Simulation summary

crystal	system	theory	remark	lower bound on the transition state's imaginary frequency [cm-1]
SiO₂(101) surface in the α-cristobalite phase with a silanol number of 4.9 OH/nm² (single silanols)	etch step (*O)2(*S)SiF + H(g) → (*O)2SiHF + *S• (H• breaking the Si-S back bond, from the Si side; S in place of one of the site's O neighbours), supercell cross-section 1.63 nm²	r²SCAN+rVV10	so low a frequency is only rough	162